Calculated properties

Formula & Space group & Case & Functional & Result \\
\hline
A15 Cr$_{3}$Ge & - & Sb replacing Ge, substituted fraction x = 1/8 & HSE06 & energy of substitution 1.47 eV \\
Ca$_{2}$Au$_{4}$InAl$_{3}$ & P$\bar{4}$m2 & neutral Al monovacancy (5-fold site), periodic cell with 30 atoms & PBEsol & electronic DOS in a window of about ±0.4 eV centered on the Fermi energy 0.439 states/eV per atom \\
W$_{2}$Ru$_{5}$Co & Amm2 & neutral Co monovacancy, periodic cell with 32 atoms & HSEsol & electronic DOS in a window of about ±0.4 eV centered on the Fermi energy 0.594 states/eV per atom \\
ScSe2 & - & sheet & HISS & calculated max. energy gap near E$_{F}$ 3.029 eV; calculated energy gap between occupied and unoccupied states 3.029 eV \\
CuAlSTe & I2$_{1}$2$_{1}$2$_{1}$ & - & LDA & calculated max. energy gap near E$_{F}$ 0.733 eV; calculated energy gap between occupied and unoccupied states 0.733 eV \\
Sb4SSeTe4 & No. 8 & isolated sheet, 2 layers thick & rev-vdW-DF2 & harmonic mean of the directional hole effective masses 0.366 m₀ \\
AuAgIn & I4mm & (1 1 0) surface, 12.6 Å slab & HSE06 & electronic DOS in a window of about ±0.2 eV centered on the Fermi energy 0.286 states/eV per atom \\
ordered Al$_{0.875}$In$_{0.125}$P & P$\bar{3}$m1 & - & r2SCAN & electronic DOS in a window of about ±0.4 eV centered on the Fermi energy 0.179 states/eV per atom; E$_{mix}$ (ref. AlP and InP, both P63/mmc) 36.01 meV/atom \\
CaSb$_{2}$O$_{4}$ & C2/m & - & r2SCAN+D3(BJ) & harmonic mean of the directional hole effective masses 1.531 m₀ \\
BaAuZnIn & R3m & - & r2SCAN & electronic DOS in a window of about ±0.4 eV centered on the Fermi energy 0.624 states/eV per atom \\
TaMnCo$_{2}$ & Fm$\bar{3}$m & (1 1 0) surface, 6.2 Å slab & MACE-MPA-0 (machine-learned potential) & E$_{surf}$ 2.04 J/m2 \\
Ti$_{2}$TaNbAl$_{12}$ & P4/mmm & - & PET-OMat-S (machine-learned potential) & modulus of rigidity (Hill average) 86.19 GPa; modulus of elasticity (Hill average) 206.1 GPa; elastic stiffness constant C$_{11}$ 199.5 GPa; elastic stiffness constant C$_{12}$ 88.30 GPa; elastic stiffness constant C$_{13}$ 51.68 GPa; elastic stiffness constant C$_{33}$ 234.5 GPa \\
ordered Ga$_{0.2}$Al$_{0.8}$N & I$\bar{4}$ & (1 0 0) surface, 3.5 Å slab & r2SCAN & electron affinity 4.73 eV \\
Nb$_{2}$W$_{2}$CN$_{3}$ & P3m1 & - & r2SCAN+SOC & ΔE$_{f}$ -0.74 eV atom⁻¹ \\
β-W & - & substitutional Ti (14-fold site), 6.25% Ti doping & r2SCAN & a-axis lattice constant 5.051 Å; avg. dopant–NN distance (14 neighbors) 2.934 Å; relative change in volume per atom -0.101 % \\
Zr3GeO8 & I-42m & Pb substituting for Ge, 1 in 4 & r2SCAN & energy of substitution 3.68 eV \\